Within PET-OMat-S (machine-learned potential), GaBAs2 (space group R3m) (+1% biaxial strain in the (10-10) plane) is found to have a V/N of 18.9 Å3/atom.